| compound | system | method | remark | ΔRA relative to the clean boundary [fΩ m²] | RA product [fΩ m²] | mean electron reflection probability [%] | conductance per area from the Landauer formula [×10¹⁵ S/m²] |
|---|---|---|---|---|---|---|---|
| B at the Σ5 (310)[001] symmetric tilt grain boundary in bcc W | interstitial solute, areal density 3.15 nm⁻² | LAK + Landauer transport | the same calculation in r2SCAN missed its lab check on pure metals' clean boundaries; the solute changed the boundary's structure; may not be converged | 0.42 | 1.71 | 56.7 | 0.3316 |
| Mn-containing Σ = 17 (530)[001] symmetrical tilt boundary in BCC Mo | solute in place of Mo, solute density per area 3.46 nm⁻² | LDA + Landauer transport | the same calculation in r2SCAN missed its lab check on pure metals' clean boundaries; what a magnetic solute adds depends strongly on the functional; the functionals differ on the solute's moment; may not be converged; its magnetic state is unsure | -0.056 | 0.737 | 48.0 | 0.6512 |
| ruthenium at the symmetric [1-10] tilt boundary Σ3 (112) of fcc iridium | solute in place of Ir, solute density per area 5.52 nm⁻² | r2SCAN + Landauer transport | this method missed its lab check on pure metals' clean boundaries; the solute hardly binds there; the solute's site lies off the boundary plane; may not be converged | 0.049 | 0.623 | 55.5 | 0.8901 |
| Ni-decorated Σ27 (115)[1-10] STGB in face-centered cubic Cu | solute in place of Cu, solute density per area 3.01 nm⁻² | PBEsol + Landauer transport | the same calculation in r2SCAN missed its lab check on pure metals' clean boundaries; may depend on the cell's size; the solute hardly binds there; the solute's site lies off the boundary plane; may not be converged; the boundary changed form in its last relaxation | 0.029 | 0.150 | 14.6 | 0.9682 |